According to r²SCAN, the (321) twin boundary in rutile TiO2 (remark: not checked against measurements) has a perfect-crystal cleavage energy for the planes of the boundary of 2.04 J/m^2.
According to GGA-PBEsol, 4-atom Ag nucleus on a Ti(0001) substrate (unreacted with the surface) (remark: the same calculation in r2SCAN+rVV10 missed its lab check; a larger cell may hold a lower, longer shape; the program warned about an electronic state; the slab's magnetism may be an artefact) has an energy of the heaped or upright form less the flat-lying form of 1.35 eV.
According to r2SCAN-D4//ωB97X-D3(BJ), the gas-phase dissociative electron attachment e⁻ + Zr(OEt) → Zr⁻ + OEt (remark: not checked against measurements; an atom's spin-orbit lowering may be too small; a structure keeps a stray imaginary mode) has a thermochemical threshold Eth(0 K) of 4.01 eV.
According to LAK on r2SCAN geometries, an O atom (bonded to 4 In at 2.10 to 2.26 Å) in amorphous In-Zn oxide (In:Zn = 5:1) (defect-free, quenched sample 1) (remark: such values missed their lab check; a learned potential made the glass) has a C_Q(¹⁷O) of -2.41 MHz.
According to B3LYP-D4/C-PCM with no outer waters, [Ir(NH3)4(H2O)2]³⁺ in aqueous solution (octahedral, singlet) has an internuclear distance between the most positively charged H and the O bonded to it of 0.974 angstrom, a zero-point energy (ZPE) of 557.3 kJ/mol and an iridium coordination number (CN) of 6.
According to r²SCAN, Cd_Mg in rock-salt magnesium oxide (in its lowest form at each charge) (remark: one charge would lose its carrier to a band; not checked against measurements) has a (0/+1) thermodynamic transition level above the valence band edge of -0.06 eV, a pressure dependence of the (+1/0) level above EV, d(ET − EV)/dP of 2 meV/GPa and a pressure dependence of the (+1/0) level depth below EC, d(EC − ET)/dP of 60 meV/GPa.
At the transition-state theory on ωB97M-V//r2SCAN+rVV10 level, the reaction [C4H10O3P]* + Ru(dmbd)(CO)3 → [C4H10O3P]Ru(dmbd)(CO)2* + CO (Ru(dmbd)(CO)3 = tricarbonyl(2,3-dimethylbutadiene)ruthenium) at a full inhibitor layer of butylphosphonic acid (bound by BuPO3H2 + OH* → PC4H10O3* + H2O; 3.4 per nm²) on amorphous SiO2 with 4.1 OH per nm² (1.45 nm² cell, gas at 10 Pa) (remark: not checked against measurements; an unconfirmed saddle; one patch of a glass that a learned potential made; the slab has a lower form; with estimated vibrations) shows a log10 of the site-normalised net rate (s⁻¹) at 150 °C, parallel reactions not considered of -9.0, a log10 of the site-normalised net rate (s⁻¹) at 250 °C, parallel reactions not considered of -7.5 and a log10 of the site-normalised net rate (s⁻¹) at 350 °C, parallel reactions not considered of -6.4.
According to PW6B95-D3(BJ)//ωB97X-D3(BJ), the gas-phase reaction HfCp2Cl2 + HOSiH2OSiH2OH → Hf(OSiH2OSiH2OH)Cp2Cl + HCl (second reactant: a molecular model of a pair of neighbouring silanols; surface modeled: silica) (remark: not checked against measurements) has a ΔrH(298 K) of -11.7 kJ/mol.
According to transition-state theory on ωB97M(2)//PBE0-D3(BJ), the gas-phase reaction SbH2(NCO) → SbH + HNCO (remark: not checked against measurements; the products need a change of spin) has a log10 k_uni (s⁻¹) in the high-pressure limit at 200 °C of -9.5, a log10 k_uni (s⁻¹) in the high-pressure limit at 300 °C of -5.4 and a log10 k_uni (s⁻¹) in the high-pressure limit at 400 °C of -2.6.
According to ωB97M-V without VV10//ωB97X-D3(BJ), gaseous LaCl2I (name: dichloroiodolanthanum) has a net dipole moment of 1.13 D.
According to r²SCAN, Cr_i in zinc-blende gallium phosphide has a QTAIM charge of the Cr atom with the defect in the +2 charge state of 0.94 e, a QTAIM charge of the Cr atom with the defect in the +1 charge state of 0.83 e, a QTAIM charge of the Cr atom with the defect in the 0 charge state of 0.74 e and a QTAIM charge of the Cr atom with the defect in the -1 charge state of 0.65 e.
At the HSE level, the (Ge_Si–V_Si) defect complex in beta-silicon nitride (P63/m) (charge -1, spin 1/2, about C1 symmetry, nucleus: N with 2 Si at 1.63 Å, 3.17 Å from the atom with the most spin) shows a p-orbital spin population in the atom's PAW sphere of 0.018 electrons.
According to rev-vdW-DF2, CF2 adsorbed on the Mo (110) facet (remark: this method missed its lab check; some starts fell apart, so it may be short-lived) has a formation energy taking HF(g), CH4(g) and H2(g) as reference states of 2.14 eV.
According to ωB97X-D3(BJ), gaseous B(CO)⁻ (triplet, anion of: carbonylboron) has a ZPE of 0.223 eV.
According to HSE, wurtzite Al0.75Sc0.25N with Si on 18.8% of the cation sites and compensating vacancies on 6.25% of the cation sites (stress-free, one quasi-random Al24Sc12Si9N48 cell) (remark: not checked against measurements) has an a-axis lattice constant of 3.227 angstrom and a c-axis lattice constant of 4.844 angstrom.
At the r2SCAN on r2SCAN+rVV10 geometries level, a C atom (in C3H9Si; bonded to 3 H and Si; one of 3 alike) of the adsorbed product of the step Si-H* + SiMe3(NMe2) → Si-SiMe3* + HNMe2 on dimerized Si(100) (2×1) with a monolayer of H, one on each dimer atom (coverage 0.85 per nm²) (remark: the product may have lower forms) shows a Bader charge on C in the ground state of -0.73 e, a final-state Bader charge of C, including the core-hole charge of -1.39 e, an increase in the adsorbate's Bader electron population with the core hole (an overestimate of the charge transfer) of 0.48 and a spread of the C 1s initial-state shifts across like atoms (highest minus lowest) of 0.08 eV.